Computed values

silanol-terminated SiO2 (α-cristobalite, (101) face) with 4.9 single ≡Si–OH sites per nm², C atom (in C8H14HfNO; bonded to 3 H and O) of the adsorbed product of the step O-Hf(C5H5)(NMe2)2* + MeOH → O-Hf(C5H5)(NMe2)(OMe)* + HNMe2 (earlier: HfCp(NMe2)3 binds at O-H and loses NMe2 as HNMe2), surface concentration Γ = 0.61 nm⁻²; r2SCAN ΔSCF on r2SCAN+rVV10 geometries (remark: not checked against measurements; the product may have lower forms); shift in carbon 1s binding energy from that of C bonded to 3 H and O in methanol vapor: -0.52 eV; initial-state part of the C 1s shift (relative to C bonded to 3 H and O in gaseous MeOH): 0.70 eV; final-state (screening) part of the C 1s shift (relative to C bonded to 3 H and O in gaseous MeOH): -1.22 eV
pristine Mo(110), C atom (in C2H6N; bonded to 3 H and N; one of 2 alike) of reacted Ta(NMe2)5 (split into C8H24N4Ta (on Mo) and C2H6N (on Mo)), surface concentration Γ = 0.89 nm⁻²; r2SCAN ΔSCF on r2SCAN+rVV10 geometries (remark: not checked against measurements; other products may be lower); C 1s binding energy shift relative to C bonded to 3 H and N in gas-phase Ta(NMe2)5, with the work function of the adsorbate-free surface added: -0.53 eV; initial-state part of the C 1s shift (relative to C bonded to 3 H and N in gaseous Ta(NMe2)5, after adding the adsorbate-free surface's work function): 1.90 eV; final-state (screening) part of the C 1s shift (relative to C bonded to 3 H and N in gaseous Ta(NMe2)5, after adding the adsorbate-free surface's work function): -2.43 eV
(0001) face of beta-Si3N4 bearing 6.0 NH2 and 6.0 NH species per square nanometre, C atom (in C10H24N3W; bonded to 3 H and N; one of 2 alike) of the adsorbed product of the step N-H* + W(NtBu)2(NMe2)2 → N-W(NtBu)2(NMe2)* + HNMe2, surface concentration Γ = 0.67 nm⁻²; HSE06 ΔSCF on r2SCAN+rVV10 geometries (remark: not checked against measurements; the product may have lower forms); core-level C 1s binding-energy shift (relative to C bonded to 3 H and N in gaseous W(NtBu)2(NMe2)2): -1.00 eV
Ir(111)-(2×2) with 0.25 ML of O in fcc sites, C atom (in C6H15O3Si; bonded to 2 H, O and C; C-O 1.45 Å, C-C 1.51 Å) of reacted Si(OEt)4 (split into C6H15O3Si (on Ir and O) and C2H5O (on Ir)), surface concentration Γ = 0.98 nm⁻²; r2SCAN ΔSCF on r2SCAN+rVV10 geometries (remark: not checked against measurements; other products may be lower); core-level C 1s binding-energy shift (relative to C bonded to 2 H, O and C in gaseous Si(OEt)4, after adding the adsorbate-free surface's work function): -0.49 eV; initial-state part of the C 1s shift (relative to C bonded to 2 H, O and C in gaseous Si(OEt)4, after adding the adsorbate-free surface's work function): 1.78 eV; final-state (screening) part of the C 1s shift (relative to C bonded to 2 H, O and C in gaseous Si(OEt)4, after adding the adsorbate-free surface's work function): -2.27 eV
pristine Ru(0001), C atom (in C6H18N3Si; bonded to 3 H and N; C-N 1.45 Å) of reacted SiH(NMe2)3 (split into C6H18N3Si (on Ru) and H (on Ru)), surface concentration Γ = 0.99 nm⁻²; PBEsol ΔSCF on r2SCAN+rVV10 geometries (remark: not checked against measurements; other products may be lower; the hole is probably overscreened in this small cell); shift in carbon 1s binding energy from that of carbon bonded to 3 H and N in tris(dimethylamino)silane vapour, on adding the work function of the surface without the adsorbate: -0.59 eV
hydroxylated (0001) surface of α-Al2O3 with a bridging OH density of 15.3 nm⁻², C atom (bonded to 2 H, C and Zn; one of 2 alike) of intact adsorbed ZnEt2, surface concentration Γ = 0.73 nm⁻²; PBEsol ΔSCF on r2SCAN+rVV10 geometries (remark: not checked against measurements); core-level C 1s binding-energy shift (relative to C bonded to 2 H, C and Zn in gaseous ZnEt2): -1.58 eV
bare RuAl(110), C atom (bonded to 3 H and N, and to Ru of the surface; one of 4 alike) of intact adsorbed Ta(NMe2)5, coverage 1.00 per nm²; PBEsol ΔSCF on r2SCAN+rVV10 geometries (remark: not checked against measurements; at best metastable, as a reacted form is lower); C 1s binding energy shift relative to C bonded to 3 H and N in gas-phase Ta(NMe2)5, with the work function of the adsorbate-free surface added: -0.67 eV
pristine W(110), C atom (in C8H24N4Ta; bonded to 3 H and N, and to W of the surface) of reacted Ta(NMe2)5 (split into C8H24N4Ta (on W) and C2H6N (on W)), surface concentration Γ = 0.88 nm⁻²; RPBE ΔSCF on r2SCAN+rVV10 geometries (remark: not checked against measurements; other products may be lower); C 1s binding energy shift relative to C bonded to 3 H and N in gas-phase Ta(NMe2)5, with the work function of the adsorbate-free surface added: -0.50 eV
β-gallium(III) oxide (space group C2/m), pair made of H in an interstitial position and a C substitutional on O (H_i–C_O), charge +3, on the O site with 3 Ga at 1.84 to 1.94 Å, atom: C with 1 H at 1.09 Å, 2 O at 1.46 Å and 1 Ga at 2.00 Å, part of the defect; HSE06 ΔSCF on r2SCAN geometries (remark: such values missed their lab check); C 1s BE shift referenced to the C_i defect with charge +4: -4.69 eV
pristine GaAs(110), C atom (bonded to O and 2 C; one of 2 alike) of intact adsorbed acetylacetone (enol), surface concentration Γ = 0.74 nm⁻²; r2SCAN ΔSCF on r2SCAN+rVV10 geometries (remark: not checked against measurements; less sure, as electrons probably drifted into a level that the hole pulls down); C 1s core-level shift relative to C bonded to O and 2 C in gas-phase Hacac (heavy-atom neighbors at 1.25, 1.43 and 1.50 Å): -0.98 eV; final-state (screening) part of the C 1s shift (relative to C bonded to O and 2 C in gaseous Hacac, 1.25, 1.43 and 1.50 Å from its heavy neighbours): -2.72 eV
hydroxylated (-111) surface of monoclinic HfO2 with 2.3 terminal and 2.3 bridging OH groups per nm², C atom (bonded to O and Ru; one of 3 alike) of intact adsorbed tricarbonyl(2,3-dimethylbutadiene)ruthenium, surface concentration Γ = 0.76 nm⁻²; r2SCAN ΔSCF on r2SCAN+rVV10 geometries (remark: not checked against measurements; less sure, as electrons probably drifted into a level that the hole pulls down); core-level C 1s binding-energy shift (relative to C bonded to O and Ru in gaseous Ru(dmbd)(CO)3): -0.02 eV; final-state (screening) part of the C 1s shift (relative to C bonded to O and Ru in gaseous Ru(dmbd)(CO)3): -1.19 eV
amorphous InGaZnO4 with 6.9 OH per nm², C atom (bonded to 3 H and Al; one of 2 alike) of intact adsorbed AlMe2(OiPr), coverage 0.86 per nm²; r2SCAN ΔSCF on r2SCAN+rVV10 geometries (remark: not checked against measurements; one small patch, and a learned potential made the glass; the surface is metastable, as it has a lower form; a bond of the surface opens); C 1s binding energy shift relative to C bonded to 3 H and Al in gas-phase AlMe2(OiPr): -1.48 eV; initial-state part of the C 1s shift (relative to C bonded to 3 H and Al in gaseous AlMe2(OiPr)): -0.52 eV; final-state (screening) part of the C 1s shift (relative to C bonded to 3 H and Al in gaseous AlMe2(OiPr)): -0.96 eV